[LAK on r2SCAN geometries] low-density a-InGaZnO4 (ρ = 5.53 g/cm³), O atom (bonded to 1 In, 2 Ga and 1 Zn; to 1 In and 2 Ga without the defect; 3.12 Å from the defect) at interstitial H (charge +1; as a hydroxyl; nearest metals Zn at 2.6 Å, In at 2.7 Å, In at 2.8 Å, Ga at 3.2 Å and Ga at 3.2 Å) (remark: such values missed their lab check; a learned potential made the glass; includes a lasting rearrangement of the glass): NQCC C_Q for ¹⁷O = 4.19 MHz